Calculated properties

We ran r2SCAN+rVV10 on tetragonal AgInSiSe4 [I-4, No. 82] and found that its DOS effective mass md* of the conduction band is 0.22 m_0, its effective DOS Nc (T = 300 K) is 2.6e+18 cm⁻³, its energy separation between the two lowest conduction bands is 1.45 eV, its hole effective mass mh* is 1.1 m_0, its DOS effective mass m*_DOS (holes) is 2.0 m_0 and its valence-band effective DOS at room temperature is 7.1e+19 cm⁻³. We ran r2SCAN+rVV10 on trigonal CaPaTaS6 [P-31c, No. 163] and found that its DOS effective mass md* of the conduction band is 13 m_0, its effective DOS Nc (T = 300 K) is 1.2e+21 cm⁻³, its energy separation between the two lowest conduction bands is 0.00 eV, its hole effective mass mh* is 2.2 m_0, its DOS effective mass m*_DOS (holes) is 6.7 m_0 and its valence-band effective DOS at room temperature is 4.3e+20 cm⁻³. We ran DFT (r2SCAN) on trigonal Rb3NaAg2H6 [P-3m1, No. 164] and found that its DOS effective mass md* of the conduction band is 1.2 m_0, its effective DOS Nc (T = 300 K) is 3.2e+19 cm⁻³, its energy separation between the two lowest conduction bands is 1.58 eV, its hole effective mass mh* is 1.6 m_0, its DOS effective mass m*_DOS (holes) is 6.4 m_0 and its valence-band effective DOS at room temperature is 4.1e+20 cm⁻³. When triclinic C6H18Cl2N2O2 [P-1, No. 2] is calculated with r2SCAN+rVV10, the DOS effective mass md* of the conduction band is 2.4 m_0, the effective DOS Nc (T = 300 K) is 9.5e+19 cm⁻³, the energy separation between the two lowest conduction bands is 0.41 eV, the hole effective mass mh* is 15 m_0, the DOS effective mass m*_DOS (holes) is 11 m_0 and the valence-band effective DOS at room temperature is 9.3e+20 cm⁻³. We ran r2SCAN+rVV10 on triclinic C22H32Na2O16 [P-1, No. 2] and found that its DOS effective mass md* of the conduction band is 8.0 m_0, its effective DOS Nc (T = 300 K) is 5.7e+20 cm⁻³, its energy separation between the two lowest conduction bands is 0.09 eV, its DOS effective mass m*_DOS (holes) is 16 m_0, its valence-band effective DOS at room temperature is 1.5e+21 cm⁻³ and its VB1–VB2 splitting is 0.17 eV. When BeS [P-3m1] is calculated with r2SCAN+rVV10, the DOS effective mass md* of the conduction band is 2.6 m_0, the effective DOS Nc (T = 300 K) is 1e+20 cm⁻³, the energy separation between the two lowest conduction bands is 1.55 eV, the hole effective mass mh* is 0.84 m_0, the DOS effective mass m*_DOS (holes) is 3.8 m_0 and the valence-band effective DOS at room temperature is 1.9e+20 cm⁻³. When hexagonal RbSnP [P63mc, No. 186] is calculated with r2SCAN+rVV10, the DOS effective mass md* of the conduction band is 0.19 m_0, the effective DOS Nc (T = 300 K) is 2.1e+18 cm⁻³, the energy separation between the two lowest conduction bands is 0.50 eV, the hole effective mass mh* is 0.44 m_0, the DOS effective mass m*_DOS (holes) is 1.1 m_0 and the valence-band effective DOS at room temperature is 2.9e+19 cm⁻³. When cubic Rb4AgCd3F12 [Im-3m, No. 229] is calculated with DFT (r2SCAN), the DOS effective mass md* of the conduction band is 11 m_0, the effective DOS Nc (T = 300 K) is 9e+20 cm⁻³, the energy of the next same-spin conduction band above the lowest conduction band is 2.69 eV, the hole effective mass mh* is 1.9 m_0, the DOS effective mass m*_DOS (holes) is 1.8 m_0 and the valence-band effective DOS at room temperature is 6e+19 cm⁻³. When Cs2RbCrH6 [Fm-3m] is calculated with DFT (r2SCAN), the DOS effective mass md* of the conduction band is 1.6 m_0, the effective DOS Nc (T = 300 K) is 4.9e+19 cm⁻³, the energy of the next same-spin conduction band above the lowest conduction band is 0.05 eV, the DOS effective mass m*_DOS (holes) is 40 m_0, the valence-band effective DOS at room temperature is 6.4e+21 cm⁻³ and the E(VB) − E(VB−1) in the spin channel of the valence-band maximum is 0.00 eV. When rhombohedral LiAgPd2F6 [R3, No. 146] is calculated with DFT (r2SCAN), the DOS effective mass md* of the conduction band is 6.2 m_0, the effective DOS Nc (T = 300 K) is 3.8e+20 cm⁻³, the energy of the next same-spin conduction band above the lowest conduction band is 0.20 eV, the separation between Ec↑ and Ec↓ is 0.06 eV, the hole effective mass mh* is 17 m_0 and the DOS effective mass m*_DOS (holes) is 24 m_0. When trigonal Cs3CaHg2F9 [P-3m1, No. 164] is calculated with DFT (r2SCAN), the DOS effective mass md* of the conduction band is 0.55 m_0, the effective DOS Nc (T = 300 K) is 1e+19 cm⁻³, the energy separation between the two lowest conduction bands is 2.28 eV, the hole effective mass mh* is 3.0 m_0, the DOS effective mass m*_DOS (holes) is 12 m_0 and the valence-band effective DOS at room temperature is 1.1e+21 cm⁻³. We ran r2SCAN+U on monoclinic BiFeCr2O8 [C2/m, No. 12] and found that its DOS effective mass md* of the conduction band is 2.3 m_0, its effective DOS Nc (T = 300 K) is 8.8e+19 cm⁻³, its energy of the next same-spin conduction band above the lowest conduction band is 0.42 eV, its separation between Ec↑ and Ec↓ is 0.72 eV, its hole effective mass mh* is 1.5 m_0 and its DOS effective mass m*_DOS (holes) is 1.6 m_0. When monoclinic BiBO3 [P2/c, No. 13] is calculated with DFT (r2SCAN), the DOS effective mass md* of the conduction band is 1.7 m_0, the effective DOS Nc (T = 300 K) is 5.7e+19 cm⁻³, the energy separation between the two lowest conduction bands is 0.00 eV, the hole effective mass mh* is 1.1 m_0, the DOS effective mass m*_DOS (holes) is 1.8 m_0 and the valence-band effective DOS at room temperature is 6e+19 cm⁻³. When CaYPuO6 [P-31c] is calculated with DFT (r2SCAN), the DOS effective mass md* of the conduction band is 14 m_0, the effective DOS Nc (T = 300 K) is 1.4e+21 cm⁻³, the energy of the next same-spin conduction band above the lowest conduction band is 0.00 eV, the separation between Ec↑ and Ec↓ is 0.14 eV, the hole effective mass mh* is 5.0 m_0 and the DOS effective mass m*_DOS (holes) is 4.3 m_0. We ran DFT (r2SCAN) on monoclinic KAc2(IO6)(O2) [P2/m, No. 10] and found that its DOS effective mass md* of the conduction band is 0.86 m_0, its effective DOS Nc (T = 300 K) is 2e+19 cm⁻³, its energy separation between the two lowest conduction bands is 2.16 eV, its hole effective mass mh* is 3.5 m_0, its DOS effective mass m*_DOS (holes) is 3.8 m_0 and its valence-band effective DOS at room temperature is 1.9e+20 cm⁻³. When monoclinic Ca2InRuO6 [C2/m, No. 12] is calculated with DFT (r2SCAN), the DOS effective mass md* of the conduction band is 1.5 m_0, the effective DOS Nc (T = 300 K) is 4.4e+19 cm⁻³, the energy of the next same-spin conduction band above the lowest conduction band is 0.22 eV, the hole effective mass mh* is 2.1 m_0, the DOS effective mass m*_DOS (holes) is 2.1 m_0 and the valence-band effective DOS at room temperature is 7.6e+19 cm⁻³.